Within HSE06 on r2SCAN geometries, a Ga atom (bonded to 4 O; 3.57 Å from the defect) at an O vacancy holding one H (charge -1; as H on metal; the missing O was bonded to 2 Ga and 1 Zn; nearest metals In at 1.8 Å, Zn at 2.1 Å, Ga at 2.7 Å, In at 3.0 Å and Ga at 3.1 Å) in amorphous In-Ga-Zn oxide (In:Ga:Zn = 1:1:2) (remark: such values missed their lab check; a learned potential made the glass; it may ionize in a larger cell; metals trap two of the electrons, and in HSE06 such forms are almost never as stable as charge +1) is found to have a ⁷¹Ga quadrupole coupling C_Q (eQV_zz/h) of 21.9 MHz. Within r²SCAN, a Ga atom (bonded to 4 O at 1.83 to 1.93 Å) in a-InGaZnO4 (defect-free, melt-quenched sample 8) (remark: such values missed their lab check; a learned potential made the glass) is found to have a ⁷¹Ga quadrupole coupling C_Q (eQV_zz/h) of 21.8 MHz and an EFG asymmetry parameter η of 0.35. A Ga atom (bonded to 5 O; 3.81 Å from the defect) at interstitial H (charge +1; as a hydroxyl; nearest metals Ga at 2.4 Å, Ga at 2.7 Å, In at 2.7 Å, Zn at 2.8 Å and Ga at 2.9 Å) in amorphous indium gallium zinc oxide with an atomic ratio of In:Ga:Zn = 2:3:1 was studied in LAK on r2SCAN geometries (remark: such values missed their lab check; a learned potential made the glass), where its ⁷¹Ga quadrupole coupling C_Q (eQV_zz/h) equals -8.6 MHz. A Ga atom (bonded to 4 O; to 5 O without the defect; 3.70 Å from the defect) at interstitial H (charge -1; as a hydroxyl; nearest metals Zn at 2.4 Å, Ga at 2.4 Å, Ga at 2.9 Å, Ga at 3.1 Å and Ga at 3.6 Å) in a-GaZnO (Ga:Zn = 5:1) was studied in LAK on r2SCAN geometries (remark: such values missed their lab check; a learned potential made the glass; metals trap two of the electrons, and in HSE06 such forms are almost never as stable as charge +1; includes a lasting rearrangement of the glass), where its ⁷¹Ga quadrupole coupling C_Q (eQV_zz/h) equals -19.0 MHz. A Ga atom (bonded to 4 O; 3.77 Å from the defect) at interstitial H (charge -1; as H on metal; nearest metals Ga at 1.6 Å, Ga at 2.5 Å, Ga at 2.6 Å, Ga at 2.8 Å and Ga at 3.7 Å) in a-Ga2O3 was studied in HSE06 on r2SCAN geometries (remark: such values missed their lab check; a learned potential made the glass; usually not the lowest form at this charge; includes a lasting rearrangement of the glass), where its ⁷¹Ga quadrupole coupling C_Q (eQV_zz/h) equals -13.3 MHz. A Ga atom (bonded to 4 O; 3.00 Å from the defect) at interstitial H (charge -1; as H on metal; nearest metals Ga at 1.5 Å, Zn at 2.6 Å, Ga at 3.0 Å, Ga at 3.0 Å and Ga at 3.1 Å) in amorphous In-Ga-Zn oxide (In:Ga:Zn = 1:3:2) was studied in LAK on r2SCAN geometries (remark: such values missed their lab check; a learned potential made the glass; usually not the lowest form at this charge; the sign means little, as η is near 1), where its ⁷¹Ga quadrupole coupling C_Q (eQV_zz/h) equals -14.2 MHz. A Ga atom (bonded to 4 O; 3.13 Å from the defect) at an O vacancy (charge 0; the missing O was bonded to 1 In and 2 Ga; nearest metals Ga at 1.3 Å, Ga at 1.7 Å, In at 2.5 Å, Ga at 3.1 Å and Ga at 3.4 Å) in amorphous indium gallium zinc oxide with an atomic ratio of In:Ga:Zn = 1:4:1 was studied in HSE06 on r2SCAN geometries (remark: such values missed their lab check; a learned potential made the glass), where its ⁷¹Ga quadrupole coupling C_Q (eQV_zz/h) equals -15.0 MHz. A Ga atom (bonded to 4 O; 2.95 Å from the defect) at an O vacancy holding one H (charge +1; as H on metal; the missing O was bonded to 2 In and 1 Ga; nearest metals Ga at 1.8 Å, In at 2.6 Å, In at 2.6 Å, Ga at 2.9 Å and In at 3.6 Å) in a-InGaO (In:Ga = 3:1) was studied in HSE06 on r2SCAN geometries (remark: such values missed their lab check; a learned potential made the glass; the sign means little, as η is near 1), where its ⁷¹Ga quadrupole coupling C_Q (eQV_zz/h) equals -9.9 MHz.